[r2SCAN] diffusion of the N self-interstitial along the (0001) twin boundary in WC-type TaN (remark: not checked against measurements): segregation energy from the same defect in bulk TaN (negative if bound) = 0.14 eV
[r2SCAN+rVV10] Si(OEt)4 adsorbed on bare GaN(10-10), coverage 0.55 per nm², intact (remark: not checked against measurements; partly dissociated, with a bond stretched by over 18%): adsorption energy (negative if bound) = -3.61 eV